Compound; Space group; System; Method; Remark; Result
bare Ru(0001) facet; -; reaction RuCp2 → C10H9Ru* + H* (dissociative adsorption), 1.01 nm² cell; rev-vdW-DF2//r2SCAN+rVV10; r2SCAN+rVV10 missed its lab check on barriers; "activation barrier (from the adsorbed state) 0.20 eV; transition-state energy (relative to the separated reactants) -0.79 eV; reverse barrier 0.82 eV; overall barrier (largest rise from any state to a later one) 0.20 eV"
In₂O₃:Cl (Ia-3, 4.17% of O sites, [Cl] = 1.9×10²¹ cm⁻³); -; periodic array of neutral dopants, at the undoped r2SCAN lattice, no spin-orbit coupling; r²SCAN; not checked against measurements; number of free electrons per dopant 1
gaseous Mo(OAc)3; -; name: tris(acetato)molybdenum; ωB97M-V without VV10//ωB97X-D3(BJ); not checked against measurements; mean static electronic polarizability 18.5 Å³
SF₆/monoclinic HfO₂(1̄11) adsorption system, bare surface; -; coverage 0.76 per nm², intact; r2SCAN+rVV10; -; "net Bader charge on the adsorbate -0.03 e; vacuum level shift on adsorption -0.35 eV"
low-density a-InGaZnO₄ model with ρ = 5.24 g·cm⁻³; -; In atom (bonded to 5 O at 2.08 to 2.20 Å), defect-free, quenched sample 8; LAK on r2SCAN geometries; "such values missed their lab check, which had only other elements; a learned potential made the glass"; quadrupole coupling C_Q of ¹¹⁵In 153 MHz
amorphous SiO₂ with 4.1 OH per 100 Å² of surface; -; "reaction [CHO2]* + Ru(EtCp)2 → EtCp* + [CHO2]Ru(EtCp) (Ru(EtCp)2 = bis(ethylcyclopentadienyl)ruthenium) at a full inhibitor layer of HCOOH (bound by HCOOH + OH* → CHO2* + H2O; 4.1 per nm²), 1.45 nm² cell"; ωB97M-V//r2SCAN+rVV10; "not checked against measurements; one patch of a glass that a learned potential made; the slab has a lower form"; "reaction energy (from the separated reactants to the adsorbed products) 1.60 eV; reaction energy (from the separated reactants to the separated products) 2.62 eV"
cubic diamond (C); -; H in an interstitial position, in its lowest form at each charge; HSEsol; -; "transition level above valence band (+1/0) 1.65 eV; pressure coefficient of the transition level's height above the valence band (+1/0) 10 meV/GPa; pressure coefficient of the transition level's depth below the conduction band (+1/0) -5 meV/GPa"
the gas-phase ligand exchange Ta((CH3)3CN)(N(CH3)2)3 + AlH3 → TaH((CH3)3CN)(N(CH3)2)2 + AlH2(N(CH3)2); -; -; transition-state theory with Eckart tunneling on r2SCAN-D4//ωB97X-D3(BJ); "not checked against measurements; in ωB97M-V at 300 °C it's limited by collisions, so only an upper bound; overstated, as the saddle lies below the reactants; the pair may be trapped as a complex"; "log10 of the rate constant in cm³ molecule⁻¹ s⁻¹ (100 °C, high-pressure limit) -9.4; log10 of the rate constant in cm³ molecule⁻¹ s⁻¹ (200 °C, high-pressure limit) -9.3; log10 of the rate constant in cm³ molecule⁻¹ s⁻¹ (300 °C, high-pressure limit) -9.3; log10 of the rate constant in cm³ molecule⁻¹ s⁻¹ (400 °C, high-pressure limit) -9.3"
hydrogen-terminated silicon (111) with one Si-H bond per top-layer atom; -; etch step (*Si)3Si• + CF4(g) → (*Si)3SiF + CF3(g) (the dangling bond taking F from CF4), 1.15 nm² cell; HSE06-D3(BJ)//r2SCAN+rVV10; its k-points omit Γ, so the gap may be too wide; lowest unoccupied level of the slab (after the step, with any gaseous product gone, relative to vacuum) -3.66 eV
α-GaN; -; Al-for-Ga substitution, charge 0, atom: Ga with 4 N at 1.95 Å, 3.2 Å from the defect; r²SCAN; -; "Bader charge of Ga (ground state) 1.61 e; change in the Bader charge of Ga (from the perfect crystal) 0.00 e"
amorphous Si₃N₄ with surface densities of 4.3 NH₂ and 4.3 NH per nm²; -; "reaction [C2H2N3]* + Mo(CO)6 → [C2H2N3]Mo(CO)5* + CO at a full inhibitor layer of 1,2,4-triazole (bound by triazole + NH2* → C2H2N3* + NH3; 3.4 per nm²), less one molecule per cell,, 1.16 nm² cell, gas at 10 Pa"; transition-state theory on rev-vdW-DF2//r2SCAN+rVV10; "not checked against measurements; its edge-sharing tetrahedra may be unusually reactive; one patch of a glass that a learned potential made; the slab has a lower form; with estimated vibrations"; "Arrhenius activation energy of the reaction from the adsorbed state (250 °C) 1.33 eV; log10 of the rate constant of the reaction from the adsorbed state in s⁻¹ (250 °C) 0.0; log10 of the reverse rate constant in s⁻¹ (250 °C) 4.4; Arrhenius activation energy of desorption of the gaseous product (250 °C) 0.17 eV; log10 of the rate constant of desorption of the gaseous product in s⁻¹ (250 °C) 12.8; log10 of the reaction probability per collision (250 °C) -11.6"
(314̄4) twin-matrix interface in HCP rhenium; -; -; PBEsol + SOC + Landauer transport; the same calculation in r2SCAN missed its lab check; "specific resistance 1.54 fΩ m²; mean electron reflection probability 60.0 %; Landauer conductance per area 0.3898 ×10¹⁵ S/m²"
Si vacancy near the interface of SiO2 on 4H-SiC(11-20); -; 2.2 Å into the 4H-SiC from interface 2, at a site bonded to 4 C, Fermi level at the VBM of 4H-SiC, against Si; HSE; "one site in one model; the defect moves or rebonds away from this site; includes a wider rearrangement of the stack; not checked against measurements"; "formation energy (charge +2) 0.84 eV; formation energy (charge +1) 2.04 eV; formation energy (charge 0) 4.56 eV; formation energy (charge -1) 6.65 eV; formation energy (charge -2) 9.85 eV"
beta-Ga₂O₃; C2/m; Co-for-Ga substitution, octahedral Ga site, neutral, 1e20 defects/cm³; r2SCAN + T-matrix and Boltzmann transport; "this method missed its lab check; the longest shear waves are probably too slow"; mean phonon-defect scattering rate (1 THz) 0.060 ns⁻¹
bare Ag(111) facet; -; reaction MoO2Cl2 → MoO2Cl* + Cl* (dissociative adsorption), 1.15 nm² cell; r2SCAN+rVV10; the saddle may be that of another motion; "zero-point correction to the activation barrier (from the start of the path) -0.01 eV; zero-point correction to the transition-state energy (relative to the separated reactants) -0.02 eV"
gas-phase dissociative electron attachment e⁻ + Ta(O)Me2 → TaMe2 + O⁻; -; -; CCSD(T)//ωB97X-D3(BJ); "not checked against measurements; spin-contaminated"; thermochemical threshold energy at 0 K 6.96 eV
slab model of the orthorhombic Pca21 Hf₀.₅Zr₀.₅O₂ (011) surface (free-standing, 8 cation layers); -; polar axis c, Hf and Zr in alternate planes, with 1 × (O replaced by 2 F) on each face per 37 Å² cell, faces named by its polarization as cut; r2SCAN+rVV10; "not checked against measurements; the film left that phase as it relaxed, and what it became depends on the search"; "spacing between cation layers 1 and 2 (counted from the polarization's positive face) 1.473 Å; spacing between cation layers 2 and 3 (counted from the polarization's positive face) 1.983 Å; spacing between cation layers 3 and 4 (counted from the polarization's positive face) 1.691 Å; spacing between cation layers 4 and 5 (counted from the polarization's positive face) 1.941 Å; spacing between cation layers 5 and 6 (counted from the polarization's positive face) 1.753 Å; spacing between cation layers 6 and 7 (counted from the polarization's positive face) 1.952 Å"
polar Pca2₁ phase of ZrO₂ with 3.12 cat.% Sr and compensating vacancies on 1.56% of O sites; -; (001) film at -2% biaxial strain, one quasi-random Zr31SrO63 cell, single domain, axis 1 the long one and 3 along the polarization as counted from fluorite; r2SCAN+rVV10; -; clamped-ion elastic constant C33 425 GPa
vacancy of B beside an adatom of H in free-standing monolayer h-BN; -; -; HSE; "a lower bound, as the guest's own compounds aren't counted; not checked against measurements"; "formation energy when neutral (B-rich, with H from H2 gas) 7.63 eV; formation energy when neutral (N-rich, with H from H2 gas) 4.96 eV"
wurtzite Al0.67Sc0.33N with Zn on 4.17% of the cation sites and Ti on 4.17% of the cation sites; -; stress-free, one quasi-random Al28Sc16Ti2Zn2N48 cell; HSE06 on r2SCAN+rVV10 geometries; this method missed its lab check; calculated band gap (counting any defect levels) 3.60 eV
CaCu5-type Cu₅Y; P6/mmm; r2SCAN structure; PBEsol + Boltzmann transport with a constant mean free path; "the same calculation in r2SCAN missed its lab check; so anisotropic that a polycrystal's value can lie far from the mean"; "apparent carrier density from the size of the mean Hall coefficient at 295 K 4.08 ×10²² cm⁻³; Hall mobility at 295 K per nm of mean free path 1.59 cm²/(V s)"
the gas-phase dissociation ZnH(NHtBu)⁻ → Zn(NHtBu) + H⁻; -; -; ωB97M-V//ωB97X-D3(BJ); "not checked against measurements; the ion is at best metastable"; dissociation energy at 0 K 2.44 eV
interstitial B at the Σ9 (221)[1-10] symmetric tilt grain boundary in fluorite CoSi2; -; one solute atom per 1.27 nm²; RPBE; not checked against measurements; Rice-Wang change in the work of separation per solute atom (negative if embrittling) (solute left where the cleavage finds it) -0.07 eV
CrB-type PdZr; -; r2SCAN structure, axes a < c < b; r2SCAN + SOC; the lattice has imaginary phonons at 295 K in one or more functionals; ballistic conductance per area (across the (111) plane) 0.449 ×10¹⁵ S/m²
reactant complex of the gas-phase reaction Al(CH3CH(CH3)O)(CH3)2 + cyclo[CH2SiH2CH2SiH2] → Al(CH2SiH2CH2SiH2CH3)(CH3CH(CH3)O)(CH3); -; "singlet; second reactant: a molecular model of a carbosilane ring of two Si; surface modeled: a low-k organosilicate"; ωB97X-D3(BJ); -; "Al-C distance (bond that the reaction breaks) 1.95 Å; Al-C Mayer bond order (bond that the reaction breaks) 1.11; Si-C distance (bond that the reaction breaks) 1.87 Å; Si-C Mayer bond order (bond that the reaction breaks) 1.07; Al-C distance (bond that the reaction forms) 3.68 Å; Al-C Mayer bond order (bond that the reaction forms) 0.00"
antipolar orthorhombic (Pbca) ZrO2 with La on 6.25% of the cation sites, Ga on 6.25% of the cation sites and compensating vacancies on 3.12% of the O sites; -; stress-free, one quasi-random Zr28La2Ga2O62 cell; HSE06 on r2SCAN+rVV10 geometries; "not checked against measurements; the polar phase is strongly distorted"; energy relative to the polar Pca21 phase 8.5 meV per formula unit
bare NiAl(110); -; C atom (bonded to 3 H and C) of intact adsorbed EtCOOH, coverage 1.08 per nm²; PBEsol ΔSCF on r2SCAN+rVV10 geometries; "its lab check passed, but had no case like this; the hole is probably overscreened in this small cell; a charge-transfer final state, so the main line may lie higher"; core-level C 1s binding energy (from the Fermi level, calibrated to one measured line) 286.05 eV
gaseous IrCl3(OH); -; name: trichloro(hydroxo)iridium; ωB97M-V//ωB97X-D3(BJ); spin-contaminated; "Cl 3p share of the orbital emptied by vertical ionization 50 %; Ir 5d share of the orbital emptied by vertical ionization 39 %; O 2p share of the orbital emptied by vertical ionization 10 %; root-mean-square radius of the orbital emptied by vertical ionization 1.7 Å"
CH₂NH* → CH₂* + NH* on the N-terminated ε-TaN(101̄1) surface; -; -; rev-vdW-DF2; this method missed its lab check; "activation barrier from the adsorbed reactant 1.38 eV; energy of the transition state relative to the gas-phase reactant -1.95 eV"
Mg/Zr co-substituted wurtzite GaN with cation-site fractions of 4.17% Mg and 4.17% Zr; -; stress-free, one quasi-random Ga44Mg2Zr2N48 cell; HSE; this method missed its lab check; calculated band gap (counting any defect levels) 3.23 eV
Hf₀.₇₅Zr₀.₂₅O₂, polar orthorhombic Pca21 structure, O sublattice 6.25% vacant with no charge compensation; -; stress-free, one quasi-random Hf24Zr8O60 cell, single domain, axis 1 the long one and 3 along the polarization as counted from fluorite; GGA-PBEsol; not checked against measurements; "piezoelectric constant d33 -4.4 pm/V; piezoelectric constant d31 -0.9 pm/V; piezoelectric constant d32 -1.9 pm/V; piezoelectric constant d15 -1.2 pm/V; piezoelectric constant d24 8.0 pm/V; piezoelectric constant d33,f of a clamped film (along c) -5.37 pm/V"
GaAl7N8; Cm; interstitial Co, an ordered alloy; r²SCAN; -; "distance from the Co atom to its nearest neighbour, N (charge +3) 2.01 Å; distance from the Co atom to its nearest neighbour, N (charge +1) 2.07 Å; distance from the Co atom to its nearest neighbour, N (charge 0) 1.86 Å; distance from the Co atom to its nearest neighbour, N (charge -1) 1.91 Å"